Calculated properties

monoclinic LaGaSe2 (P21), under 4 GPa pressure by r2SCAN (remark: without LO-TO splitting) -> highest-frequency Γ mode without LO–TO splitting 237 1/cm
rhombohedral BaCaAuGa (R3m) by PBEsol (remark: without LO-TO splitting) -> highest-frequency Γ mode without LO–TO splitting 178 1/cm